Computed values

According to rev-vdW-DF2, Ru(Me-amd)2(CO)2 adsorbed on Ru(10-15) precovered with 11.8 H per nm² (1.69 nm² cell, Me-amd: N,N'-dimethylacetamidinate) (remark: an adsorbed state may be short-lived) has a net Bader charge on the adsorbate of -1.09 e, a work function change on adsorption of -1.37 eV and a highest harmonic wavenumber of the adsorbate of 3071 cm-1.
At the r2SCAN+rVV10 level, CF2 on chlorinated α-Al2O3(0001) (terminal Cl: 5.1 nm⁻², bridging OH: 5.1 nm⁻²) (molecular adsorption, coverage 0.73 nm⁻²) (remark: at best metastable, as a reacted form is lower in r2SCAN+rVV10; a bond of the surface opens) shows a net Bader charge on the adsorbate of -0.24 e and a vacuum level shift on adsorption of 0.15 eV.
At the rev-vdW-DF2 level, MoCl5 on the (110) surface of molybdenum precovered with 10.7 CO species per nm² (periodic surface cell of 1.12 square nanometres) (remark: an adsorbed state may be short-lived; only a state on top of the layer, and a chemisorbed one may have been missed; it may split as it lands) shows a net Bader charge on the adsorbate of 0.16 e, a work function change on adsorption of -0.51 eV and a highest harmonic wavenumber of the adsorbate of 429 cm-1.
At the r2SCAN+rVV10 level, N2H4 on the unpassivated (111) face of bixbyite-phase Y2O3 (molecular adsorption, coverage 0.52 nm⁻²) shows a net Bader charge on the adsorbate of 0.00 e and a vacuum level shift on adsorption of -0.47 eV.
At the rev-vdW-DF2 level, the Ir(CF3C(O)CC(CF3)O) adsorbate on the Ir(100) slab shows a net Bader charge on the adsorbate of -0.87 e, a work function change on adsorption (one adsorbate per 1.86 nm²) of 0.05 eV and a highest harmonic wavenumber of the adsorbate of 1385 cm-1.
At the rev-vdW-DF2 level, Ti(CH3)Cl2 adsorbed on the Si/Ti-terminated Ti5Si3(0001) surface (remark: the program warned about an electronic state) shows a net Bader charge on the adsorbate of -0.47 e, a work function change on adsorption (one adsorbate per 1.44 nm²) of -0.01 eV and a highest harmonic wavenumber of the adsorbate of 2976 cm-1.
At the rev-vdW-DF2 level, AlI3 adsorbed on the Al-terminated (110) face of Al3Ti after preadsorption of 8.6 CH3 species per nm² (periodic surface cell of 1.4 square nanometres) (remark: the layer has a lower arrangement that the search missed; the layer is metastable) shows a net Bader charge on the adsorbate of 0.03 e, a work function change on adsorption of 0.95 eV and a highest harmonic wavenumber of the adsorbate of 362 cm-1.
At the r2SCAN+rVV10 level, dicobalt hexacarbonyl tert-butylacetylene adsorbed on a free monolayer of WS2 (coverage 0.72 per nm², intact) shows a net Bader charge on the adsorbate of -0.03 e and a vacuum level shift on adsorption of 0.20 eV.
According to rev-vdW-DF2, Rh(hfac)(CO)2 adsorbed on Rh(111) precovered with 2.5 I per nm² (1.57 nm² cell, hfac: hexafluoroacetylacetonate) has a net Bader charge on the adsorbate of -1.11 e, a work function change on adsorption of 0.55 eV and a highest harmonic wavenumber of the adsorbate of 3061 cm-1.
At the rev-vdW-DF2 level, Cl* on Si-terminated Mo3Si(110) with N(CH3)2* preadsorbed at a coverage of 3.7 nm⁻² (periodic surface cell of 1.35 square nanometres) (remark: the layer rearranges into a higher form than its reference, and a lower one may exist; the search may have missed a lower arrangement of the layer) shows a net Bader charge on the adsorbate of -0.63 e, a work function change on adsorption of 0.27 eV and a highest harmonic wavenumber of the adsorbate of 229 cm-1.
At the r2SCAN+rVV10 level, Zr(NMe2)4 adsorbed on hydroxylated β-Ga2O3(010), with 5.8 terminal OH and 5.8 bridging OH per nm² (molecular adsorption, coverage 0.73 nm⁻²) (remark: at best metastable, as a reacted form is lower in r2SCAN+rVV10) shows a net Bader charge on the adsorbate of 0.16 e and a vacuum level shift on adsorption of -0.50 eV.
According to rev-vdW-DF2, Co(CH3NC(CH3)NCH2)(Me-amd) adsorbed on Co/Si-terminated CoSi2(110) (Me-amd: N,N'-dimethylacetamidinate) has a net Bader charge on the adsorbate of -1.33 e, a work function change on adsorption (one adsorbate per 1.62 nm²) of -1.68 eV and a highest harmonic wavenumber of the adsorbate of 3053 cm-1.